PBEsol run on TaNbCo6 (space group Pmm2) finished: net spin moment = 0.38 Bohr magnetons per atom
r²SCAN run on Mg4CuGa (space group I422), +2.4% biaxial strain in the (110) plane finished: average volume per atom = 19.5 Å³/atom
HSE06+D3 run on C14H8Se2 (space group P21/c), at 1.5 GPa finished: calculated E_g (direct) = 3.128 eV
PET-OMat-S+D3(BJ) (machine-learned potential) run on trigonal In3As2Sb (space group P31m, No. 157) finished: ΔE_f = -0.11 eV per atom
r²SCAN run on rhombohedral Bi6O8Se (space group R-3, No. 148) finished: average volume per atom = 19.4 Å³/atom
PET-OMat-S+D3(BJ) (machine-learned potential) run on monoclinic ordered Hf0.8Zr0.2S2 (space group C2/m, No. 12) finished: average volume per atom = 21.6 Å³/atom
HLE16 run on rhombohedral CrInF6 (space group R-3, No. 148) finished: effective mass of electrons = 2.67 m_e
r²SCAN run on cubic Au2CoSn (space group F-43m, No. 216) (remark: doubtful) finished: ΔE_f = 0.17 eV per atom
PET-OMAD-S (machine-learned potential) run on monoclinic ordered HgAl1.5Ga0.5Te4 (space group C2, No. 5) (remark: without LO-TO splitting) finished: highest phonon wavenumber at q = 0 (without LO–TO splitting) = 335 cm^-1
PBEsol run on orthorhombic TaCo6Ag5 (space group Cmmm, No. 65) finished: electronic density of states near the Fermi level (within about 0.4 eV) = 1.218 states/eV per atom, near-E_F spin polarization = -68.92 %, largest atomic spin magnetic moment = 1.283 μ_B
B3LYP run on orthorhombic ordered Mg0.25Hg0.5Zn0.25Te (space group Pmm2, No. 25), -1% uniaxial strain along [001] finished: calculated bandgap = 1.41 eV
CAM-B3LYP run on alpha-NbO2 (space group I41/a) (remark: without LO-TO splitting) finished: highest phonon wavenumber at q = 0 (without LO–TO splitting) = 874 cm^-1